{"compound": "β-Si₃N₄", "space_group": "P6₃/m", "system": "defect pair of P substituting for Si and P substituting for Si, charge -2, atom: N with 1 P at 1.53 Å and 1 Si at 1.66 Å, 1.5 Å from the defect", "method": "r²SCAN", "Bader charge of N (ground state) [e]": -2.12, "change in the Bader charge of N (from the perfect crystal) [e]": 0.19}